Calculated properties

When Tb3Pt2Ga9 in Immm is calculated with r2SCAN, the V_zz at the Pt nucleus is -1.02 ×10²¹ V/m² and the quadrupole asymmetry parameter for platinum is 0.43.

We ran r2SCAN+rVV10 on monoclinic rubidium mercury palladium bromide RbHgPdBr₅ in No. 15 and found that its V_zz at the Hg nucleus is -23.1 ×10²¹ V/m² and its quadrupole asymmetry parameter for mercury is 0.74.

We ran r2SCAN on tetragonal intermetallic BaCa₂Au₂ in No. 139 and found that its V_zz at the Au nucleus is -19.9 ×10²¹ V/m², its quadrupole asymmetry parameter for gold is 0.00, its magnitude of the Au quadrupole coupling constant is 263 MHz and its highest ν_NQR(Au) is 132 MHz.

When orthorhombic intermetallic K₂HgSn in No. 63 is calculated with r2SCAN, the V_zz at the Hg nucleus is -59.6 ×10²¹ V/m² and the quadrupole asymmetry parameter for mercury is 0.28.